DFT results

Within PET-OMat-S (machine-learned potential), orthorhombic TaCa₃N₃ [Cmcm] is found to have an incompressibility of 81 GPa.
Within DFT (PBEsol), HgGa4As4Se [R3m] is found to have an incompressibility of 65 GPa.